Q: What does DFT-HSE06 give for Mg2Hg2Te3I2 (space group P-3m1) (remark: without spin-orbit coupling)?
A: The calculated VBM–CBM gap is 0.26 eV.

Q: What does DFT-r2SCAN give for Pa2ReC2 (space group I4/mmm)?
A: The mean atomic volume is 16.2 A^3/atom.

Task: estimate the DFT-HSE06 result for Ba<sub>2</sub>SiSb<sub>4</sub> (space group C2/m, no. 12).
Answer: calculated E<sub>g</sub>^dir 0.14 eV

Q: What does DFT-r2SCAN give for the Bi<sub>2</sub>Cu<sub>3</sub>PdO<sub>7</sub>(320) surface (space group P2/m, no. 10)?
A: The surface formation energy is 0.72 J m⁻².

Task: estimate the r2SCAN with the gap of HSE06, with independent particles result for HfSeS (space group R3m, no. 160).
Answer: largest principal refractive index in the long-wavelength limit 3.12 and E<sub>0</sub> (Wemple-DiDomenico model) 3.9 eV

Q: What does DFT-r2SCAN give for MoO2F (space group P4/mmm)?
A: The largest atom-resolved magnetic moment is 0.48 μB, the μ_0M_s is 0.00 T, the magnitude of the spin polarisation P at the Fermi energy is 0.00 % and the energy by which FM order is favored over the best competing order is -20 meV per magnetic atom.

Task: estimate the r2SCAN, harmonic result for NiAs-type scandium monotelluride (space group P6<sub>3</sub>/mmc, no. 194).
Answer: r2SCAN frequency of the lowest optical mode at Γ (negative values denote imaginary frequencies) 119 cm-1, ω<sub>max</sub>(Γ) (r2SCAN, no LO-TO splitting) 211 cm-1, lowest phonon frequency at cell-doubling wave vectors from r2SCAN (negative values denote imaginary modes) 53 cm-1, r2SCAN most negative phonon frequency (0 if no imaginary modes) 0 cm-1, phonon cutoff frequency from r2SCAN 216 cm-1 and r²SCAN mean phonon frequency 142 cm-1

Task: estimate the DFT-r2SCAN result for KLi<sub>2</sub>Ba<sub>4</sub>Ru<sub>2</sub>H<sub>15</sub> (space group P-3m1, no. 164).
Answer: total magnetic moment per atom 0.00 Bohr magnetons per atom

Task: estimate the DFT-HSE06 result for Na2SrS2 (space group P-3m1).
Answer: calculated E<sub>g</sub>^dir 3.95 eV, crystallographic density D<sub>x</sub> 2.66 g cm⁻³ and ΔE vs. competing phases 19 meV/atom

Task: estimate the r2SCAN+rVV10 result for Li<sub>2</sub>BiSbSe<sub>4</sub> (space group C2, no. 5).
Answer: mean atomic volume 23.9 A^3/atom

Q: What does DFT (LDA) give for the RePt<sub>2</sub>(0001) surface (space group P-3m1, no. 164)?
A: The surface formation energy is 1.94 J m⁻².

Q: What does G0W0 with spin-orbit coupling give for BaAu<sub>2</sub>SiTe<sub>4</sub> (space group I222, no. 23)?
A: The calculated VBM–CBM gap is 0.89 eV.

Q: What does Boltzmann equation in PET-OMat, on a structure that the potential relaxed and DFT didn't give for Ca<sub>3</sub>Cr<sub>2</sub>Si<sub>3</sub>O<sub>12</sub> garnet (temperature: 600)?
A: The mean ratio of phonon linewidth to phonon frequency at 600 K from the Boltzmann equation with MLIP force constants is 2.37 %, the relative coherence contribution to the lattice thermal conductivity at 600 K (BTE, machine-learned potential) is 30.21 %, the four-phonon scattering fraction for heat-carrying phonons at 600 K (BTE, MLIP) is 4.9 % and the Λ at κ<sub>cum</sub>/κ<sub>L</sub> = 0.5 (MLP-based phonon BTE, 600 K) is 24.6 nm.

Q: What does DFT-r2SCAN give for CuZn<sub>2</sub>AlSe<sub>4</sub> (space group I-42m, no. 121)?
A: The calculated VBM–CBM gap is 1.46 eV.

Task: estimate the DFT-r2SCAN result for OsBe2 (space group I4/mmm).
Answer: total magnetic moment per atom 0.00 Bohr magnetons per atom

Q: What does DFT-PBEsol give for Sc<sub>3</sub>Pd<sub>2</sub>AuSiSb<sub>2</sub> (space group Imm2, no. 44)?
A: The mean atomic volume is 20.2 A^3/atom.

Q: What does DFT-r2SCAN give for the K<sub>2</sub>RuSnH<sub>6</sub>(111) surface (space group Fm-3m, no. 225)?
A: The ionisation energy is 3.08 eV.

Q: What does spin-polarised G0W0 from r2SCAN give for Mn<sub>3</sub>NbO<sub>8</sub> (space group P1, no. 1) (start: r²SCAN)?
A: The lowest empty d level relative to the conduction band minimum (G0W0 on top of r²SCAN) is 0.00 eV.

Q: What does DFT-HSE06 give for SrCeCu<sub>2</sub>O<sub>4</sub> (space group P2/m, no. 10) (temperature: 300, grain: 50)?
A: The κ<sub>L</sub> along the highest-κ<sub>L</sub> direction (BTE, HSE06, 300 K) is 17.88 W/m·K, the orientation-averaged phonon thermal conductivity at 300 K excluding phonon-isotope scattering (BTE with the HSE06 hybrid functional) is 12.28 W/m·K, the Γ<sub>4ph</sub>/Γ<sub>total</sub> of heat-carrying modes (300 K, BTE, HSE06) is 7.5 %, the κ-weighted median phonon MFP (HSE06, BTE, 300 K) is 101.9 nm, the lattice thermal conductivity κ<sub>a</sub> at 300 K (Boltzmann transport, HSE06 hybrid functional) is 9.00 W/m·K and the lattice thermal conductivity along the b axis at 300 K from the Boltzmann transport equation with HSE06 is 9.63 W/m·K.

Q: What does DFT-r2SCAN give for VW<sub>2</sub>B<sub>6</sub> (space group R-3m, no. 166)?
A: The mean atomic volume is 8.7 A^3/atom.

Q: What does DFT-r2SCAN give for NiCd (space group Fd-3m)?
A: The total magnetic moment per atom is 0.23 Bohr magnetons per atom.

Q: What does DFT-r2SCAN give for the TlBi(010) surface (space group P2<sub>1</sub>/m, no. 11)?
A: The work function is 3.75 eV.

Q: What does DFT-r2SCAN give for the Ca<sub>2</sub>CrRe<sub>2</sub>O<sub>12</sub>(100) surface (space group Pbcn, no. 60) (ISPIN = 1)?
A: The ionisation energy is 7.38 eV.

Task: estimate the DFT-r2SCAN result for Cu<sub>6</sub>Be<sub>7</sub> (space group R-3m, no. 166).
Answer: formation energy from the elements -0.11 eV/atom